Computed values

* V3Co20B6 (Fm-3m, No. 225), (1 0 0) surface, a half-occupied layer of V termination above B: r2SCAN moment within spheres of topmost atoms (V) 1.46 μB, moment within spheres of topmost atoms (Co) 1.72 μB